Computed values

| Compound | Symmetry | System | Method | Remark | Result |
|---|---|---|---|---|---|
| Hf2InTi2 | Pmmm | -1% biaxial strain in the (001) plane | DFT-r2SCAN | doubtful | energy relative to the unstrained cell 2.487 meV/atom |
| B2 PdAl | Pm-3m | +1.6% biaxial strain in the (001) plane | MS-PBEl | doubtful: the k-mesh, or the interpolation on it, may be too coarse | energy relative to the unstrained cell 2.000 meV/atom; mean in-plane stress, positive in tension 2.031 GPa |